First-principles data

amorphous InGaZnO4 (cooled at 3 K/ps), In atom (bonded to 6 O; to 5 O without the defect; 2.60 Å from the defect) at an O vacancy holding two H (charge +2; as one H on metal and a hydroxyl; the missing O was bonded to 2 In and 1 Ga; nearest metals Ga at 1.9 Å, In at 2.0 Å, In at 2.3 Å, Ga at 3.3 Å and Zn at 3.6 Å) by HSE06 on r2SCAN geometries (remark: such values missed their lab check, which had only other elements; a learned potential made the glass) -> ¹¹⁵In nuclear quadrupole coupling constant (C_Q) 122 MHz
α-cristobalite SiO2(101) surface with a single-silanol density of 4.9 nm⁻², reaction O-H* + Sb(OEt)3 → O-Sb(OEt)2* + EtOH (first ligand exchange), 1.63 nm² cell by transition-state theory on ωB97M-V//r2SCAN+rVV10 (remark: r2SCAN+rVV10 missed its lab check on barriers; a lower path may exist) -> base-10 logarithm of the rate constant (s⁻¹) at 100 °C, with the adsorbed state as the initial state 4.7, base-10 logarithm of the rate constant (s⁻¹) at 200 °C, with the adsorbed state as the initial state 6.4, base-10 logarithm of the rate constant (s⁻¹) at 300 °C, with the adsorbed state as the initial state 7.4, base-10 logarithm of the rate constant (s⁻¹) at 400 °C, with the adsorbed state as the initial state 8.2